DFT results

B8 AlAs by GGA-PBEsol (remark: doubtful) → N(E) within ~0.4 eV of EF 0.284 states/eV per atom
ordered WRuGe0.5Si3.5 (P4mm, No. 99) by GGA-PBEsol → N(E) within ~0.4 eV of EF 0.414 states/eV per atom, spin polarization near EF -6.43 %, G_VRH 120.5 GPa, E_VRH 305.0 GPa, C11 308.0 GPa, C12 197.2 GPa